DFT results

* Ca4Pt2Pd (R-3m): DFT-PBEsol (remark: without LO-TO splitting) highest optical phonon frequency at Γ 229 cm-1
* Mn2Co4Ga2C (I4/mmm): DFT-PBEsol (remark: without LO-TO splitting) highest optical phonon frequency at Γ 679 cm-1
* YS2 (C2/m): DFT-PBEsol (remark: without LO-TO splitting) highest optical phonon frequency at Γ 501 cm-1
* Hf6Fe5Ni (Immm): DFT-r2SCAN (remark: without LO-TO splitting) highest optical phonon frequency at Γ 240 cm-1